First-principles data

| Crystal | Space group | System | Method | Remark | Result |
|---|---|---|---|---|---|
| Pt3Si2 | R-3m, rhombohedral | - | MACE-MPA-0 (machine-learned potential) | - | lowest zone-center optical phonon frequency (negative if imaginary) -94.84 cm-1 |
| Ge9C | R3m, rhombohedral | uniaxially strained by -1.6% along [0001] | PBEsol | - | lowest zone-center optical phonon frequency (negative if imaginary) 45.65 cm-1 |
| PbGe2Te3 | Cm, monoclinic | - | PBEsol | - | lowest zone-center optical phonon frequency (negative if imaginary) 38.16 cm-1 |
| Ba3SrNb2O9 | P-3m1, trigonal | under biaxial strain of +2.4% in the (0001) plane | PBEsol | - | lowest zone-center optical phonon frequency (negative if imaginary) -108.6 cm-1; average electronic part of the relative permittivity 4.634; static refractive index n(0) averaged over directions 2.153; refractive index difference ne − no -0.101 |
| MnNi2Al3 | P4/mmm, tetragonal | - | PBEsol | - | lowest zone-center optical phonon frequency (negative if imaginary) 145.2 cm-1 |
| La2InSi | Fm-3m | - | PBEsol | - | lowest zone-center optical phonon frequency (negative if imaginary) 112.0 cm-1 |
| Sn3SSe2Te3 | P3m1 | - | r2SCAN+rVV10 | doubtful: it relaxed to a cell whose proportions differ from the given one's by over 8% | lowest zone-center optical phonon frequency (negative if imaginary) 16.71 cm-1 |
| Mg2Ni3In | R-3m, rhombohedral | - | PET-OMat-S (machine-learned potential) | - | lowest zone-center optical phonon frequency (negative if imaginary) 80.35 cm-1 |
| ordered CdS0.2Se0.6Te0.2 | R3m, rhombohedral | uniaxially strained by +2.4% along [11-20] | PBEsol | - | lowest zone-center optical phonon frequency (negative if imaginary) 21.31 cm-1 |
| Sc2B3C | Imm2, orthorhombic | - | PET-OMAD-S (machine-learned potential) | - | lowest zone-center optical phonon frequency (negative if imaginary) 273.9 cm-1 |
| LaZrPt2Ge2 | P-3m1 | - | HSE06 | - | lowest zone-center optical phonon frequency (negative if imaginary) -85.81 cm-1 |
| ordered ReSTe0.75Se0.25 | R3m, rhombohedral | under biaxial strain of +1% in the (0001) plane | r²SCAN | - | lowest zone-center optical phonon frequency (negative if imaginary) 93.02 cm-1 |
| ScZn2 | P6/mmm, hexagonal | under biaxial strain of -1% in the (0001) plane | r²SCAN | - | lowest zone-center optical phonon frequency (negative if imaginary) 119.3 cm-1 |
| TiSn3S3Se5 | P3m1, trigonal | uniaxially strained by -0.8% along [1-100] | PET-MAD-S 1.6+D3(BJ) (machine-learned potential) | - | lowest zone-center optical phonon frequency (negative if imaginary) 16.54 cm-1 |
| T′-La2CuO4 | I4/mmm, tetragonal | biaxially strained by -2.25% in the (100) plane, cell otherwise fixed | CHGNet 0.3.0 (machine-learned potential) | - | lowest zone-center optical phonon frequency (negative if imaginary) 106.9 cm-1 |
| Cu2SiS3 | Cmc21 | +1% uniaxial strain along [100] | PBEsol | - | lowest zone-center optical phonon frequency (negative if imaginary) 66.74 cm-1; average electronic part of the relative permittivity 9.125; static refractive index n(0) averaged over directions 3.021 |
| WPt3 | Pmmm, orthorhombic | - | r²SCAN | - | lowest zone-center optical phonon frequency (negative if imaginary) 84.89 cm-1 |
| ordered MgSe0.5Te0.5 | R-3m, rhombohedral | - | SOGGA11 | - | lowest zone-center optical phonon frequency (negative if imaginary) 88.64 cm-1; average electronic part of the relative permittivity 7.263; static refractive index n(0) averaged over directions 2.695 |
| CaO2 | C2/c, monoclinic | - | r²SCAN | - | lowest zone-center optical phonon frequency (negative if imaginary) 172.0 cm-1; average lattice thermal conductivity at 300 K 14.45 W m⁻¹ K⁻¹; average lattice thermal conductivity of the isotopically pure crystal at 300 K 14.69 W m⁻¹ K⁻¹ |
| ordered In0.2Al0.8Sb | I-4, tetragonal | - | r²SCAN | - | lowest zone-center optical phonon frequency (negative if imaginary) 69.17 cm-1 |
| NaSe3 | Imm2, orthorhombic | - | HSE06 | - | lowest zone-center optical phonon frequency (negative if imaginary) 58.71 cm-1 |
| Nb4Mo3Pt | Pmmm | - | PBEsol | - | lowest zone-center optical phonon frequency (negative if imaginary) 92.10 cm-1 |
| Fe4BiAs | Imma | - | PET-OMat-S (machine-learned potential) | - | lowest zone-center optical phonon frequency (negative if imaginary) 56.15 cm-1 |
| TaZn3 | P4/mmm, tetragonal | - | HSE06 | - | lowest zone-center optical phonon frequency (negative if imaginary) 104.5 cm-1 |